Computed values

According to r2SCAN, bulk InP (F-43m) in which 1.56% of the indium sites are occupied by aluminum (impurity density 3.1×10²⁰ cm⁻³) (neutral dopants periodically arranged on sites of -43m symmetry, undoped lattice constants from r2SCAN+rVV10) (remark: not checked against measurements) has a mean nearest-neighbor distance of Al of 2.398 Å, a displacement of Al from the lattice site of 0.00 Å and a mean nearest-neighbor distance of the replaced atom in the undoped host of 2.549 Å.